Computed values

Ba24BeHf5O36 [P-1, no. 2]
functional: r²SCAN0
remark: the magnetic order is undecided
net magnetic moment: 0.03 μB per atom

Mn2Fe2BSb2 [I4/m, no. 87]
functional: r2SCAN
net magnetic moment: 1.52 μB per atom

NaLaRuH6 [F-43m, no. 216]
functional: r2SCAN
net magnetic moment: 0.00 μB per atom

Sr2LaCu2O7 [I4/mmm, no. 139]
functional: r2SCAN
net magnetic moment: 0.00 μB per atom

H2Si2C2O [P-3m1]
functional: r2SCAN
net magnetic moment: 0.00 μB per atom

CsRu6Al4As2 [P4/mmm, no. 123]
functional: r2SCAN
net magnetic moment: 0.00 μB per atom

KBeSiH5 [C2/m, no. 12]
functional: r2SCAN
net magnetic moment: 0.00 μB per atom

BaLu2Se4 [Pnma]
functional: r2SCAN
net magnetic moment: 0.00 μB per atom

Ca4Mg2Sb2S3 [P-3m1, no. 164]
functional: r²SCAN+rVV10
net magnetic moment: 0.00 μB per atom

BaSr3Al8 [Pmm2, no. 25]
functional: r2SCAN
net magnetic moment: 0.00 μB per atom

MoReB2 [I41md]
functional: r2SCAN
net magnetic moment: 0.00 μB per atom

Ag8Cu7InAl16S32 [Cm, no. 8]
functional: r²SCANh
net magnetic moment: 0.00 μB per atom

NaSiAsTe [Pca2_1, no. 29]
functional: r2SCAN
net magnetic moment: 0.00 μB per atom

ScRu2 [Fd-3m, no. 227]
functional: r2SCAN
remark: the magnetic order is undecided
net magnetic moment: 0.10 μB per atom

Zr2W3Re [R-3m, no. 166]
functional: LDA
net magnetic moment: 0.00 μB per atom

Ac4TeSeS4 [P2/m, no. 10]
functional: r²SCAN+rVV10
net magnetic moment: 0.00 μB per atom